Computed values

We ran Quantum ESPRESSO (PBE, equivalent core) on the H2P–Si(O)(O)–CH2–Si–F surface dimer at a strain of −1% and found that its Si 2p shift of the right atom is 1.51 eV.
We ran VASP (PBE, half hole) on a surface with Cl–Si(O)–Si–Br dimers under +1% strain and found that its Si 2p shift of the right atom is 0.54 eV.
When the Br–Si–Si–Cl surface dimer under +1.5% strain is calculated with Quantum ESPRESSO (PBE, equivalent core), the Si 2p shift of the right atom is 0.67 eV.
We ran r2SCAN ΔSCF with a full core hole on the +1% strained surface with F–Si(O)–Si–SH dimers and found that its Si 2p shift of the right atom is 0.51 eV.
When the Si–Si dimer with H3CO– on the left atom and –Br on the right under +1% applied strain is calculated with VASP (PBE, initial state), the Si 2p shift of the right atom is 0.57 eV.
We ran VASP (PBE, initial state) on the dimer configuration F-Si(O)-Si-Br and found that its Si 2p shift of the right atom is 0.43 eV.
We ran VASP (PBE, initial state) on a surface with H3C–Si(O)(O)–O–Si–SH dimers under −1.5% strain and found that its Si 2p shift of the right atom is 0.82 eV.
When Cl–Si–Si–CH3 dimers is calculated with VASP (PBE, half hole), the Si 2p shift of the right atom is 0.27 eV.